Within ωB97X-D3(BJ), the reactant adduct in the vapor-phase protolysis step Al(CH₃)₂Cl + H₂O₂ → Al(CH₃)(OOH)Cl + CH₄ (singlet) is found to have a H-C internuclear distance for the bond formed in going from reactants to products of 2.97 angstrom and a Mayer bond order of the H–C bond formed in the reaction of 0.00.